{"compound": "MgPtPdAl", "space_group": "F-43m", "system": "(110) surface, 17.4 Å film", "method": "mBEEF", "remark": "doubtful: it includes the strain energy of another functional's geometry", "specific surface energy [J m-2]": 1.29}
{"compound": "HfPt2Cu", "space_group": "I4/mmm", "system": "(100) surface, 7.9 Å film", "method": "PBEsol", "specific surface energy [J m-2]": 2.53}
{"compound": "RhPt", "space_group": "P4/nmm, #129", "system": "(001) face, t_film = 7.7 Å", "method": "r2SCAN", "specific surface energy [J m-2]": 1.80}
{"compound": "AlGeO3", "space_group": "P-31m, #162", "system": "(10-10) face, t_film = 16.8 Å", "method": "PBEsol", "specific surface energy [J m-2]": 1.39}
{"compound": "Hf2FePtSb2", "space_group": "I-42d, #122", "system": "(110) face, t_film = 4.4 Å", "method": "vdW-DF-cx", "remark": "doubtful: it includes the strain energy of another functional's geometry", "specific surface energy [J m-2]": 1.88}
{"compound": "PtAu5", "space_group": "Cmmm, #65", "system": "(010) face, t_film = 6.0 Å", "method": "PBEsol", "specific surface energy [J m-2]": 1.30}
{"compound": "V5Cr4", "space_group": "I4/mmm, #139", "system": "(110) face, t_film = 12.3 Å", "method": "MACE-MPA-0 (machine-learned potential)", "specific surface energy [J m-2]": 2.58}
{"compound": "Fe2CoPtNi2", "space_group": "P4mm, #99", "system": "(110) face, t_film = 3.6 Å", "method": "r2SCAN", "remark": "doubtful: it includes the strain energy of another functional's geometry", "specific surface energy [J m-2]": 2.24}